r2SCAN meta-GGA gives Ca on Hf's site next to a vacancy of O in monoclinic HfO2 [P21/c] (remark: at or just beyond a band edge in HSE06) a (3-/2-) CTL above the VBM of 4.87 eV.
r²SCAN+rVV10 gives the (001) surface of CuAu-I ordered InGaAs2 [P-4m2] (ending in half a plane of In over As) a direction-averaged surface stress (tensile positive) of 0.5 N/m.
r2SCAN meta-GGA predicts that a strontium–oxygen divacancy in antiferrodistortive SrTiO3 (remark: sensitive to the host's soft mode; the perfect host can distort, which the reference lacks; the host may rearrange around v_O–v_Sr(+2)) has a (0/2+) CTL above the VBM of -0.15 eV.
r²SCAN with HSE06 band edges gives Sn replacing Nb in B-Nb2O5 [C2/c] a PL FWHM (300 K, electron capture, initial charge 0) of 0.69 eV.
r2SCAN meta-GGA predicts that the (001) surface of InCrO4F [C2/m] (ending in O over Cr) has a vertical relaxation of surface oxygen (negative towards the centre of the slab) of 0.10 Å.
r²SCAN+rVV10 predicts that a neutral H vacancy in C10H14Cl4CoN4 [C2/c] (site 8f at 0.23 0.41 0.9, H-rich) has a formation enthalpy of 2.2 eV.
HSE06 hybrid DFT gives the (100) surface of Cu3Sn(PO4)4 [Pm] (ending in 3 O over Cu, from the bulk band edges) a conduction band minimum below the vacuum level of 7.4 eV.
DD-RSH-CAM gives Zr on Sc's site in YScO3 [Ibca] (site 8c at 0.46 0 0.25) a (3-/2-) CTL above the VBM of 6.64 eV and a (3-/2-) CTL below the CBM of 0.30 eV.